Simulation summary

orthorhombic Ga$_{2}$Si$_{3}$O$_{7}$ (space group #36) was studied in r2SCAN+rVV10, where its net magnetization equals 0.00 Bohr magnetons per atom.

Zr3W2NiSi3 (space group Amm2) was studied in DFT-r2SCAN, where its net magnetization equals 0.00 Bohr magnetons per atom.

Within r2SCAN+rVV10, orthorhombic PdCs$_{3}$F$_{5}$ (space group #62) is found to have a net magnetization of 0.00 Bohr magnetons per atom.

trigonal Cd$_{2}$SrP$_{2}$ (space group #164) was studied in r2SCAN+rVV10, where its net magnetization equals 0.00 Bohr magnetons per atom.

triclinic Zr$_{6}$Cs$_{12}$AsF$_{33}$ (space group #1) was studied in DFT-r2SCAN, where its net magnetization equals 0.00 Bohr magnetons per atom.

Within DFT-r2SCAN, trigonal Ir$_{2}$BaP$_{2}$ (space group #152) is found to have a net magnetization of 0.00 Bohr magnetons per atom.

Within DFT-PBEsol, trigonal SnCd$_{2}$Rh$_{3}$ (space group #164) is found to have a net magnetization of 0.00 Bohr magnetons per atom.

RbB2F7 (space group C2) was studied in DFT-r2SCAN, where its net magnetization equals 0.00 Bohr magnetons per atom.

cubic Rh$_{3}$TiH (space group #221) was studied in DFT-r2SCAN, where its net magnetization equals 0.00 Bohr magnetons per atom.

Within DFT-r2SCAN, orthorhombic Ga$_{4}$NiY (space group #63) is found to have a net magnetization of 0.00 Bohr magnetons per atom.

Within DFT-r2SCAN, tetragonal LaLiSbAs (space group #129) is found to have a net magnetization of 0.00 Bohr magnetons per atom.

BaCaZr2O6 (space group R3) was studied in DFT (LDA), where its net magnetization equals 0.00 Bohr magnetons per atom.

hexagonal Be$_{2}$Zr (space group #191) was studied in DFT-r2SCAN, where its net magnetization equals 0.00 Bohr magnetons per atom.

TaNbO4Cl2 (space group Pm) was studied in HSE06+D3, where its net magnetization equals 0.00 Bohr magnetons per atom.

Within DFT-PBEsol, Pd8Pt11Zn5 (space group P4/mmm) is found to have a net magnetization of 0.00 Bohr magnetons per atom.

Within DFT-r2SCAN, tetragonal GaTi$_{5}$Sb$_{2}$ (space group #140) is found to have a net magnetization of 0.00 Bohr magnetons per atom.

Within r2SCAN+D4, rhombohedral ZrCu$_{2}$Br$_{6}$ (space group #148) is found to have a net magnetization of 0.00 Bohr magnetons per atom.

Within r2SCAN+rVV10, malayaite (SnCaSiO$_{5}$) is found to have a net magnetization of 0.00 Bohr magnetons per atom.

Within rev-vdW-DF2, rhombohedral Sb$_{2}$PoSe$_{2}$ (space group #166) is found to have a net magnetization of 0.00 Bohr magnetons per atom.

Within r2SCAN+rVV10, triclinic Sn$_{2}$BeOF$_{4}$ (space group #2) is found to have a net magnetization of 0.00 Bohr magnetons per atom.

orthorhombic SnNBr (space group #59) was studied in r2SCAN+rVV10, where its net magnetization equals 0.00 Bohr magnetons per atom.

tetragonal HgTl$_{4}$Br$_{6}$ (space group #128) was studied in r2SCAN+rVV10, where its net magnetization equals 0.00 Bohr magnetons per atom.

Within DFT-PBEsol, cubic OsV$_{14}$Sb (space group #221) is found to have a net magnetization of 0.00 Bohr magnetons per atom.

Within DFT-r2SCAN, hexagonal Cu$_{3}$Pd$_{4}$Li$_{3}$ (space group #187) is found to have a net magnetization of 0.00 Bohr magnetons per atom.

B2 LuAu (space group Pm-3m) was studied in DFT (LDA), where its net magnetization equals 0.00 Bohr magnetons per atom.

monoclinic LuCCl (space group #12) was studied in r2SCAN+rVV10, where its net magnetization equals 0.00 Bohr magnetons per atom.

Within optB88-vdW, K2SnP2 (space group Ibam) is found to have a net magnetization of 0.00 Bohr magnetons per atom.

AsSBr (space group Ama2) was studied in optB86b-vdW, where its net magnetization equals 0.00 Bohr magnetons per atom.

orthorhombic BeTlF$_{3}$ (space group #36) was studied in DFT-r2SCAN, where its net magnetization equals 0.00 Bohr magnetons per atom.

orthorhombic RhLaNaH$_{6}$ (space group #47) was studied in r2SCAN+rVV10, where its net magnetization equals 0.00 Bohr magnetons per atom.

Within r2SCAN+rVV10, La5B2O2N4 (space group C2/m) is found to have a net magnetization of 0.00 Bohr magnetons per atom.

Within DFT-r2SCAN, orthorhombic RbTaO$_{4}$H$_{2}$ (space group #40) is found to have a net magnetization of 0.00 Bohr magnetons per atom.